DFT results

DFT-LDA run on Ta2WMoAl12 (Pmmm) (remark: doubtful) finished: density of states N(E) averaged over approximately EF ± 0.4 eV = 0.375 states/eV per atom
DFT-LDA run on SnZnS₂ (P-6m2, no. 187) finished: directionally averaged hole effective mass (harmonic mean) = 1.039 m_0